Ba2PtPdGa6 in R-3m / MACE-MPA-0 (machine-learned potential) / elastic constant C44 26.22 GPa / Poisson's ratio (Hill average) 0.399 / longitudinal speed of sound in a polycrystal 3.370 km/s / transverse speed of sound in a polycrystal 1.381 km/s / elastic Debye temperature 162.9 K
Si7C4Ge3 in R3 / PET-OMat-S (machine-learned potential) / elastic constant C44 83.50 GPa / Poisson's ratio (Hill average) 0.196 / Vickers hardness (empirical estimate) 14.49 GPa